Computed values

[r2SCAN meta-GGA] uranium manganese silicide (UMn2Si2) [No. 139]: reflectance at 450 nm = 44 %, reflectance at 550 nm = 49 %, reflectance at 633 nm = 53 %, reflectance at 650 nm = 53 %